Cu4 Ge1 in I4/m | OFR2 | formation enthalpy 0.01 eV/atom
Be3 Co1 in I4/mmm | DFT-r2SCAN | formation enthalpy -0.22 eV/atom
In3 Mg1 Pd1 in I4mm | r2SCAN+rVV10 | formation enthalpy -0.27 eV/atom
Be1 O1 in Pm-3n | r2SCAN+rVV10 | formation enthalpy -2.89 eV/atom [expt.: Be1 O1 (wurtzite, P63mc): formation enthalpy -609.6 kJ/mol (298 K)]